Computed values

RhSi2 in Fm-3m
functional: vdW-DF2
density of states N(E) averaged over approximately EF ± 0.2 eV: 0.375 states/eV per atom
average band velocity magnitude at EF: 7.665 10⁵ m/s
Hill shear modulus: 6.72 GPa
Young's modulus (Voigt–Reuss–Hill average): 19.78 GPa
elastic constant C11: 122.1 GPa
elastic constant C12: 111.9 GPa

trigonal KSrRhF6 in P312, under biaxial strain of +0.5% in the (11-20) plane
functional: RS-DDH
calculated band gap: 7.34 eV

tetragonal BaLa2Ag3 in P4/mmm
functional: PBEsol
in-plane ρλ product: 11.25 10⁻¹⁶ Ω m²
ρλ along the c-axis: 17.66 10⁻¹⁶ Ω m²
isotropic Poisson ratio (VRH): 0.336
aggregate compressional wave velocity VP: 3.046 km/s
transverse elastic wave velocity in the polycrystal: 1.516 km/s
Debye temperature ΘD from the average sound velocity: 166.4 K

rhombohedral CuScTe2 in R3m
functional: HSE06
calculated min. direct gap: 1.752 eV
mh* (harmonic average over directions): 0.468 m_0

tetragonal Ba3In2Zn in P4/mmm
functional: r²SCAN+D4
V/N: 36.7 Å³ per atom

tetragonal iron dioxide in P4_2nm
functional: HSE06
calculated band gap: 1.27 eV

SrRhGa3 in I4mm
functional: SevenNet-l3i5 (machine-learned potential)
remark: without LO-TO splitting
maximum zone-center phonon frequency (no LO-TO splitting): 191 cm^-1

BaLiMg2 in P4/mmm
functional: PBEsol
crystallographic density Dx: 2.546 g cm⁻³
average nearest-neighbor distance ⟨dNN⟩: 3.454 Å
lattice parameter a: 5.845 Å
lattice constant c: 3.683 Å
avg. NN distance at the Li site (8 neighbors): 3.454 Å

rhombohedral AgNa2BiBr6 in R3
functional: PBEsol
bulk modulus B0: 24 GPa

tetragonal Li2MgGeSe4 in I-4
functional: GAM
mh* (harmonic average over directions): 0.585 m_0

tetragonal Y2Ag3 in I4/mmm, in the unit cell of Sc2Ag3
functional: PBEsol
ρλ along the c-axis: 13.43 10⁻¹⁶ Ω m²

AgCuCdPbSe4 in I-4
functional: r2SCAN
crystallographic density Dx: 6.193 g cm⁻³
average nearest-neighbor distance ⟨dNN⟩: 2.501 Å
lattice parameter a: 6.067 Å
lattice constant c: 11.76 Å
avg. NN distance at the Pb site (4 neighbors): 2.716 Å

cubic NbNiSn in F-43m, P = 4.5 GPa
functional: HSE12s
calculated band gap: 0.00 eV

tetragonal copper gallium sulfide in P-4m2, in the unit cell of CuGaSe2
functional: B3PW91
calculated band gap: 1.39 eV
measured: unstrained CuGaS2 (chalcopyrite, I-42d): band gap 2.43 eV (300 K)

monoclinic BaSrRuCdO6 in Cm
functional: PBEsol+DMFT
calculated band gap: 0.00 eV

rhombohedral Mg2CoCu3 in R-3m
functional: r²SCAN-L
V/N: 13.8 Å³ per atom